DFT results

compound  symmetry  case  method  remark  enthalpy of formation [eV/atom]  experimental value
Sc3HfCd4  P4/mmm  -  vdW-DF  -  -0.23  -
BaSiP2O8  C2/m  -  BEEF-vdW  doubtful: it includes the strain energy of another functional's geometry  -2.63  -
Ti3VSiC2  Cmcm  -  DFT-r2SCAN  -  -0.87  -
Cd3Hg3Se5Te  C2/m  -  DFT-r2SCAN  -  -0.33  -
Ti4MnCu3  P4/mmm  -  RPA@PBEsol  doubtful: it includes the strain energy of another functional's geometry  -0.13  -
GeGa2Te4  R-3m  -  PET-OMAD-S (machine-learned potential)  doubtful: it includes the strain energy of another functional's geometry  -0.16  -
Na2TlSbO4  I-42m  -  DFT-PBEsol  -  -1.40  -
AlNbRu2Co2  Imm2  -  OFR2  doubtful: it includes the strain energy of another functional's geometry  -0.13  -
PbCrF6  Fm-3m  -  SCAN  doubtful: it includes the strain energy of another functional's geometry  -2.62  -
Ni4RhAl5  P4/mmm  -  DFT-r2SCAN  -  -0.78  -
Zr2Ag2Ga3Sn  Fmmm  -  DFT (LDA)  doubtful: it includes the strain energy of another functional's geometry  -0.40  -
HfGaB4  Immm  -  DFT-r2SCAN  -  -0.26  -
Pb2Cd3SnS6  P3m1  -  TM  -  -0.58  -
Nb3TiSi2Sn2  P-3m1  P-3m1 order with 20% unlike pairs  SCAN  doubtful: it includes the strain energy of another functional's geometry  -0.29  -
TiTaFe4  P3m1  -  DFT-PBE  -  -0.25  -
fluorite-type plumbic oxide  -  -  RPA@r2SCAN  -  -0.84  PbO2 (P42/mnm): formation enthalpy = -0.948 eV/atom (298 K)
Ca2PtNi3P4  P-4m2  -  BEEF-vdW  doubtful: it includes the strain energy of another functional's geometry  -0.76  -
ordered Zr0.5Ti0.5Pd  P4/mmm  -  DFT-HSE06  doubtful: it includes the strain energy of another functional's geometry  -0.65  -
HgSnBi2  Fm-3m  -  rev-vdW-DF2  doubtful: it includes the strain energy of another functional's geometry  0.10  -
In3B2Sb5  C2/m  -  DFT-r2SCAN  -  0.42  -
YScTl2Se4  P-1  P-1-type ordering  SOGGA11  doubtful: it includes the strain energy of another functional's geometry  -1.33  -
Zn2SnSiBi4  I-4  -  DFT-PBEsol  -  0.18  -
CrAg3  Pm-3m  -  DFT-HSE06  doubtful: it includes the strain energy of another functional's geometry  0.07  -
Be2NiPdO6  R3  -  DFT-HSE06  -  -1.26  -
Mg4ZrAg5  P4/mmm  -  DFT-r2SCAN  -  -0.17  -
TiPt2Se3Te3  P31m  -  DFT-r2SCAN  doubtful: it includes the strain energy of another functional's geometry  -0.58  -
Ge6Si3C  R3m  -  DFT-PBEsol  -  0.27  -
KAc2OsSe6  Fm-3m  -  SevenNet-0 (machine-learned potential)  -  -0.76  -
RuTeCl  P1  -  PET-MAD-S 1.6 (machine-learned potential)  doubtful: it includes the strain energy of another functional's geometry  -0.34  -
GdAuAl4Ge2  R-3m  -  DFT-r2SCAN  -  -0.51  -
BiSbTe3  R3m  -  DFT-r2SCAN  -  0.04  -
VRu2MoN4  P3m1  -  RPA@r2SCAN  -  0.03  -